## RhPd3Pt2Si3 in Amm2
DFT (PBE) results
crystal density: 11.37 g/cm³
energy above the lowest-energy combination of other phases: 1 meV/atom
E_coh: 5.34 eV per atom
total DOS at the Fermi energy: 0.38 per eV per atom

## CdPo in F-43m
r2SCAN+rVV10 results
crystal density: 7.08 g/cm³
energy above the lowest-energy combination of other phases: -179 meV/atom
E_coh: 2.19 eV per atom
total DOS at the Fermi energy: 0.00 per eV per atom
experiment: density 7.2 g/cm³ (sphalerite)